Simulation summary

- NH3 precursor or reactant on an unpassivated monoclinic ZrO2(-111) surface, 0.75 intact molecules per nm²: r2SCAN+rVV10 shortest bond from adsorbate N to surface Zr 2.38 Å, closest H···O hydrogen-bonding contact, adsorbate N-H as donor 2.20 Å, largest change in N–H bond distance upon adsorption 0.012 Å